rev-vdW-DF2 gives the reaction SiHF* → SiF* + H* on Ir(211) (remark: the saddle is mainly another motion than the bond's breaking) a breaking Si-H bond distance at the TS of 1.51 Å, a magnitude of the imaginary frequency at the transition state in the rigid-slab approximation of 86 1/cm, a net charge on the adsorbate at the saddle point (Bader partitioning) of 0.67 e and a ΔE$_{ZPE}$‡ for the forward reaction of -0.03 eV.

r2SCAN+rVV10 predicts that one Fe atom on free-standing monolayer 1H-MoS2 with O in place of one S of the upper face (at the transition state for passing through) has a height above the mid-plane of the sheet of -0.02 Å, a Bader charge on the Fe atom of 0.64 e, a Hirshfeld magnetic moment of Fe of 1.78 μ_B, a total spin moment of the cell of 2 μ_B, a shortest Fe-O distance of 2.10 Å and a shortest Fe-Mo distance of 2.21 Å.

DD-RSH-CAM gives Mn$_\text{i}$ in alpha-Al$_{2}$O$_{3}$ (remark: a lower state may be missing; a charge may not be stable; the carriers may be the host's own; a further charge may be stable; this method missed its lab check) a maximum stable charge state, q$_{max}$ of 5 e.

PBEsol on rescaled r2SCAN geometries gives an unsupported 2.98-nm-thick nanosheet with (001) faces, made of Si2 Ti1 in Fddd, No. 70 (cell axes a, b, c in order of increasing length, number of atomic layers: 14) (remark: this method missed its lab check on elements' work functions) a work function Φ of 3.68 eV.

scalar-relativistic MP2 gives the Ga + Os system (two neutral atoms in free space) (zero of energy at infinitely separated atoms, lowest electronic state obtained) (remark: not checked against measurements; lacks spin-orbit coupling, which matters here) a pair potential V(r) at r = 2.2 Å of -1.903 eV.

r²SCAN gives a free-standing 0.72 nm thick (110) film of Al3Sc in Pm-3m (5 atomic layers, both faces Al-terminated, with 4.2 Cl atoms/nm² adsorbed in an ordered layer on the top face, 300 K, current along [1-10]) (remark: not checked against measurements) a Sharvin conductance per unit width with E$_{F}$ shifted by -0.2 eV of 5.58 G₀/nm, a Sharvin conductance per unit width with E$_{F}$ shifted by -0.1 eV of 5.35 G₀/nm, a Sharvin conductance per unit width with E$_{F}$ shifted by +0.1 eV of 4.30 G₀/nm and a Sharvin conductance per unit width with E$_{F}$ shifted by +0.2 eV of 4.15 G₀/nm.

HSE06 on r2SCAN+rVV10 geometries predicts that tetragonal (P42/nmc) Hf0.25Zr0.75O2 with Ge on 6.25% of the cation sites (stress-free, one quasi-random Zr23Hf7Ge2O64 cell) (remark: the same calculation in r2SCAN+rVV10 missed its lab check) has an energy relative to the polar o-phase (Pca2_1) of -5.7 meV per formula unit.

GGA-PBEsol predicts that oxygen atoms randomly occupying nitrogen lattice sites in N1 Ta1 in Fm-3m, No. 225 (c = 12.0/100 per lattice site, or 24% relative to N sites only) (remark: the perfect host distorts too; the lattice partly rebuilt itself on relaxing; a cell changed shape, which a film might not allow) has a typical spacing from one oxygen atom to the closest other oxygen atom of 2.60 Å, a typical d$_{NN}$(O→N) of 2.62 Å, a typical d$_{NN}$(O→Ta) of 2.12 Å, a typical spacing from one nitrogen atom to the closest other nitrogen atom of 2.81 Å, a typical d$_{NN}$(N→Ta) of 2.12 Å and a typical spacing from one tantalum atom to the closest other tantalum atom of 2.84 Å.

ωB97X-D3(BJ) predicts that the transition state of the gas-phase protolysis Zn(C2H5)2 + HCOOH → Zn(C2H5)(HCOO) + C2H6 (singlet path) has a r_H–C (forming bond) of 1.49 Å and a Mayer bond order between the bond-forming H and C atoms of 0.35.

PBE0-D3(BJ)/SMD//B3LYP-D4 gives the aqueous cleavage of the Si-O bond of Si(OSi(OH)3)(OH)2-OSi(OH)3 (a cluster model of SiO2) by HF with H3O⁺ (3 further explicit waters, etchant at 1 mol/L, its parts already together, associative path) (remark: this method missed its lab check; in ωB97M-V/SMD it lies below a neighboring minimum, so is no barrier from that side) a free energy of the hydrogen-transfer transition state TS2 with respect to the isolated reactants at 25 °C of 38.6 kJ/mol and a ΔG(TS3, H transfer) vs. separated reactants at 25 °C of 37.4 kJ/mol.

harmonic transition-state theory on optB88-vdW//rev-vdW-DF2 gives Br loss from MoO$_{2}$Br$_{2}$* to give MoO$_{2}$Br* and Br* on the Si-terminated (10-11) facet of hexagonal-phase MoSi$_{2}$ (remark: the same calculation in rev-vdW-DF2 missed its lab check on barriers; the surface itself rearranges) a log10(k$_{rev}$/s⁻¹) at 300 °C, per site at unit coverages of 7.3.

GGA-PBEsol predicts that wurtzite Al0.83Sc0.17N with Lu on 2.08% of the cation sites (stress-free, one quasi-random Al39Sc8LuN48 cell) (remark: not checked against measurements) has a unit-cell dimension a of 3.197 Å and a cell parameter c of 5.016 Å.

RPBE//r2SCAN+rVV10 gives the etch step (*Si)SiHF2 + HF(g) + H2O(g) → *SiH + H2O(g) + SiHF3(g) (HF breaking the last Si-Si back bond, with H2O as the proton's relay) on H-terminated Si(111) with one H per top-layer Si atom (1.15 nm² surface cell) (remark: r2SCAN+rVV10 missed its lab check on barriers) a barrier height measured from the adsorbed state of 1.22 eV, a transition state energy with respect to the separated reactants of 0.98 eV and a reverse barrier height referenced to the adsorbed products of 2.28 eV.

ωB97X-D3(BJ) predicts that gaseous HfCl2(OMe)2⁺ (doublet, cation of: dichlorodimethoxohafnium) has a Hf partial atomic charge (Hirshfeld) of 0.87 e, a q$_{Hirshfeld}$ per Cl atom of -0.12 e, a q$_{min}$ (Hirshfeld, one OMe ligand) of -0.03 e, a highest charge on one methoxido ligand from Hirshfeld population analysis of 0.40 e, an unpaired spin population on hafnium from Hirshfeld analysis of 0.01 and a Hirshfeld spin on each Cl of 0.01.

ωB97M-V//ωB97X-D3(BJ) gives the Ru(PF$_{3}$)$_{3}$⁻ + PF$_{3}$ channel of dissociative attachment to Ru(PF$_{3}$)$_{4}$ in the gas phase (remark: not checked against measurements) a reaction threshold energy from thermochemistry at 0 K of -0.74 eV.

RPBE//r2SCAN+rVV10 predicts that the reaction Ti(NMe2)4 → Ti(NMe2)3* + NMe2* (dissociative adsorption) on Ru(0001), with a quarter layer of O in hcp hollows (2×2) (1.01 nm² cell) (remark: not checked against measurements) has a best-site reaction energy, separated reactants to product (best of the sites found) of 0.59 eV.

a collision-limit estimate on CCSD(T)//PBE0-D3(BJ) gives the gas-phase reaction IrCp(CO)(NH3) → IrCp(NH3) + CO (remark: not checked against measurements) a maximum possible log10 k∞ at 200 °C, k∞ in s⁻¹ of -10.9, a maximum possible log10 k∞ at 300 °C, k∞ in s⁻¹ of -5.7 and a maximum possible log10 k∞ at 400 °C, k∞ in s⁻¹ of -2.1.

PBE0-D3(BJ)//ωB97X-D3(BJ) predicts that the gas-phase reaction C6H5NH2 + SiF(OSiH3)3 → HF + Si(OSiH3)3(NHC6H5) (second reactant: a molecular model of a fluoride; surface modeled: silica) (remark: not checked against measurements) has a singlet TS enthalpy relative to isolated reactants (T = 298 K) of 89.3 kJ/mol.

LAK on r2SCAN geometries predicts that a Zn atom (bonded to 4 O; 2.89 Å from the defect) at interstitial H (charge -1; as H on metal; nearest metals In at 2.0 Å, In at 2.0 Å, Zn at 2.4 Å, Zn at 2.9 Å and In at 3.1 Å) in amorphous InGaZnO$_{4}$ with a low mass density of 5.53 g cm⁻³ (remark: such values missed their lab check; a learned potential made the glass; usually not the lowest form at this charge) has a ⁶⁷Zn quadrupolar coupling constant C_Q of -13.6 MHz.

HSE predicts that a V$_\text{Ga}$-F$_\text{i}$ pair in hexagonal GaN (lowest-energy structure taken separately for each charge) (remark: not checked against measurements) has an ε(-/2-) − E$_{v}$ of 2.00 eV, a rate of change with pressure of E$_{T}$ − E$_{V}$ for the (-1/-2) level of 6 meV/GPa and a pressure coefficient of the energy separation from the (-1/-2) level up to the CBM of 33 meV/GPa.

ωB97M-V//PBE0-D3(BJ) predicts that the gas-phase reaction InH3 + HF → InH2F + H2 (remark: not checked against measurements) has a heat of reaction at 298 K (ΔH, negative if exothermic) of -64.6 kJ/mol, a reaction Gibbs energy, Δ$_{r}$G, at T = 298 K and p = 1 bar of -62 kJ/mol, a reaction Gibbs energy, Δ$_{r}$G, at T = 500 K and p = 1 bar of -61 kJ/mol and a reaction Gibbs energy, Δ$_{r}$G, at T = 700 K and p = 1 bar of -61 kJ/mol.

LDA on r2SCAN+rVV10 geometries predicts that a slab model of the orthorhombic Pca21 Hf$_{0.5}$Zr$_{0.5}$O$_{2}$ (111) surface (free-standing, 5 cation layers) (c-axis polarization, alternating hafnium and zirconium planes, H$_{2}$O uptake of 5 per 45 Å² per side) (remark: not checked against measurements; includes the effect of the field from its faces' net charge) has a slab energy in excess of the bulk crystal and free H$_{2}$O at 0 K, divided by the total area of both surfaces of -0.950 J m-2 and an E$_{rel}$ w.r.t. monoclinic P21/c bulk and H$_{2}$O(g) at 0 K of -225.9 meV per cation.

LAK ΔSCF on r2SCAN geometries gives an O atom (neighbours Zn at 1.98 Å (which has 4 O), In at 2.13 Å (6 O), In at 2.19 Å (6 O), In at 2.23 Å (5 O)) in a-In–Ga–Zn–O with cation ratio In:Ga:Zn = 3:1:2 (pristine, quenched model 2) (remark: not checked against measurements; a learned potential made the glass) an O 1s XPS binding energy shift vs. the mean over O atoms in the defect-free film of -0.53 eV.

PBE0-D3(BJ)/SMD//B3LYP-D4 predicts that the aqueous reaction Si(NHSiH$_{3}$)(OSiH$_{3}$)(OH)-OSiH$_{3}$ + H2O (Si-O bond cleavage, silicon oxynitride cluster model) (neat H₂O, associative path, 3 added explicit H₂O) (remark: this method missed its lab check) has a relative Gibbs energy of the pre-reactive complex (25 °C, separated reactants as zero) of 9.5 kJ/mol, a relative Gibbs energy of intermediate 1 (adduct, 25 °C, separated reactants = 0) of 49.5 kJ/mol, a ΔG of the second intermediate vs. separated reactants (adduct, 25 °C) of 76.3 kJ/mol, a Gibbs free energy of the third intermediate (adduct) relative to the separated reactants at 25 °C of 73.6 kJ/mol and a ΔG(separated reactants → product complex) at 25 °C of 23.5 kJ/mol.

RPBE//rev-vdW-DF2 gives loss of one H atom from adsorbed PH$_{3}$ to the surface, forming PH$_{2}$* and H*, on Si-terminated Mo$_{3}$Si(110) a reaction barrier measured from the adsorbed reactant of 0.49 eV and a transition-state energy referenced to the vapor-phase reactant of -0.32 eV.

r²SCAN gives an unsupported 0.75-nm-thick nanosheet with (110) faces, made of Co1 Si2 in Fm-3m, No. 225 (4 atomic planes, ordered array of 5 N adatoms per nm² on the upper surface) a geometry-optimised interlayer separation (layers 1 and 2 from the top) of 1.887 Å, a geometry-optimised interlayer separation (layers 2 and 3 from the top) of 1.869 Å and a geometry-optimised interlayer separation (layers 3 and 4 from the top) of 1.841 Å.

ωB97M-V//ωB97X-D3(BJ) predicts that the gas-phase dissociation ZrCl(NH2)3⁺ → ZrCl(NH2)2 + NH2⁺ (remark: not checked against measurements) has a dissociation energy D_0 of 6.69 eV.

r²SCAN predicts that Re substituting for Mo at the Σ5 (310)[001] symmetric tilt grain boundary in bcc Mo (rhenium at an areal density of one atom per 0.31 nm² of interface, tensile loading normal to the interface at 0 K, transverse lattice held constant, 52-site bicrystal with a minimum width of 5.2 Å and interfaces 13 Å apart, strain based on the impurity-free bicrystal's length) has a distance between the Mo-Mo neighbours that the load stretches most (at the highest stress) of 3.37 Å, a radius of the largest void, to the nearest nucleus (at the highest stress) of 2.4 Å and a largest lateral slip between neighbouring atoms (at the highest stress) of 0.4 Å.

r2SCAN-D4//ωB97X-D3(BJ) gives gaseous CoI(CO)3 (name: tricarbonyliodocobalt) (remark: a ground state's spin is unsure) an E$_{el}$(S = 0) − E$_{el}$(S = 1) of 0.16 eV.

LAK + Boltzmann transport with a constant mean free path gives L12 LaPb3 in Pm-3m (r2SCAN structure) (remark: the same calculation in r2SCAN missed its lab check; the mean Hall coefficient's sign depends on the scattering that is assumed) a low-field ordinary Hall constant at 295 K (positive if hole-like) of 0.736 ×10⁻¹⁰ m³/C.

r2SCAN+rVV10 predicts that a C atom (in C13H17HfO; bonded to H, 2 C and Hf; one of 8 alike) of the adsorbed product of the step O-H* + Hf(MeCp)2Me(OMe) → O-Hf(MeCp)2(OMe)* + CH4 on hydroxylated monoclinic HfO2(-111), with 2.3 terminal OH and 2.3 bridging OH per nm² (coverage 0.76 per nm²) (remark: the product may have lower forms) has a length of the C–H bond of 1.08 Å, a lower end of the C–C bond-length range of 1.41 Å, a d$_{max}$(C–C) of 1.42 Å, a length of the C–Hf bond of 2.57 Å and a height h above the top non-H atom of the adsorbate-free slab of 3.5 Å.

PBEsol + defect scattering theory gives Cl on Pt's site in Pt2Si in I4/mmm (remark: not checked against measurements) a direction-averaged residual resistivity per atomic percent in the dilute limit of 27.1 μΩ cm per at.%.